Computed values

[PBE+D3(BJ)] ZrSeTe (space group P3m1), sheet, 2 layers: energy of cleavage = 0.51 J/m²
[PBE+D3(BJ)] GaB₃N₃As (space group Cm, no. 8), 2D form, 1L nanosheet: energy of cleavage = 0.42 J/m²